AlAuSeS (P2) was studied in rev-vdW-DF2 (remark: doubtful: it includes the strain energy of another functional's geometry), where its ΔE_mix vs. P2/c AuAlS₂ and P2/c AuAlSe₂ equals 8.593 meV/atom.